CuRb₂F₅ [#123]
functional: r2SCAN meta-GGA
net spin moment: 0.00 μB/atom

CsSr2TcO6 [R3]
functional: r2SCAN meta-GGA
net spin moment: 0.00 μB/atom

InAuCl₄ [#15]
functional: r2SCAN meta-GGA
net spin moment: 0.00 μB/atom

PbPd₂Mg₄Pr [#139]
functional: r2SCAN meta-GGA
remark: 4f moments left out; the magnetic order is undecided
net spin moment: 0.00 μB/atom

MnMoVTi [#216]
functional: GGA-PBE
net spin moment: 0.00 μB/atom

SnBaNa₂Te₄ [#121]
functional: r2SCAN meta-GGA
net spin moment: 0.00 μB/atom

Ta₃MnN₄ [#13]
functional: r2SCAN meta-GGA
net spin moment: 0.01 μB/atom

CoFeThAs₂ [#129]
functional: r2SCAN meta-GGA
net spin moment: 0.00 μB/atom

AuLi₃S₂ [#72]
functional: HSE06+D3
net spin moment: 0.00 μB/atom

SCl₂·H₂O [#4]
functional: r2SCAN+D4
net spin moment: 0.00 μB/atom

PSBr₃ [#62]
functional: r2SCAN+D4
net spin moment: 0.00 μB/atom

Al₄Cu₃Hf₆ [#12]
functional: r2SCAN meta-GGA
net spin moment: 0.00 μB/atom

cobaltkieserite (CoSO₄·H₂O)
functional: GGA-PBE
net spin moment: 0.00 μB/atom

PbSr₄O₅ [#11]
functional: r2SCAN+rVV10
net spin moment: 0.00 μB/atom

BaPbZr2O6 [P4/mmm]
functional: r2SCAN meta-GGA
net spin moment: 0.00 μB/atom

CsRbPd2Cl6 [Fm-3m]
functional: r2SCAN+rVV10
net spin moment: 0.00 μB/atom